Calculations on Al5NAs4 in Cm with DFT (r2SCAN) yield a computed band gap of 1.04 eV.
With optPBE-vdW, we obtain for Au substituting for Co in FeCoHfSi2 in I-4m2 (1 in 5) a density of states within about 0.4 eV of the Fermi level of 0.519 states/eV per atom.
Calculations on Mg2Ta2O7 in P-1 with MACE-MPA-0 (machine-learned potential) (remark: without LO-TO splitting) yield a highest zone-center phonon of 838 cm-1.
Calculations on monoclinic Pb4CdSeSTe3 in Cm, No. 8 with PET-OMat-S (machine-learned potential) yield a shear modulus (Hill average) of 14.47 GPa, a Young's modulus (Hill average) of 38.00 GPa, a highest zone-centre vibration of the computed cell of 165.4 cm⁻¹, an energy of mixing from Pb4CdSe2Te3 and Pb4CdS2Te3 in the Cm structure of 4.562 meV/atom, a Poisson's ratio (Hill average) of 0.313 and a longitudinal speed of sound in a polycrystal of 2.641 km/s.